compound & symmetry & system & theory & shortest distance between the two Al atoms [Å] \\
\hline
AlMg$_{7}$Pt$_{4}$ & C2, no. 5 & middle dopant pair & r2SCAN meta-GGA & 3.875 \\
AlFe$_{9}$Si$_{6}$ & P1, no. 1 & middle dopant pair & r2SCAN meta-GGA & 3.050 \\
AlCa$_{2}$Sc$_{2}$Zn$_{7}$ & P2$_{1}$, no. 4 & middle dopant pair & r2SCAN meta-GGA & 4.641 \\
Hf2Pt8AlNi5 & P1 & far pair & r2SCAN meta-GGA & 4.633 \\
Al$_{2}$Ga$_{9}$In$_{13}$Se$_{24}$ & P3, no. 143 & pair in the far arrangement & r²SCAN+D3(BJ) & 5.029 \\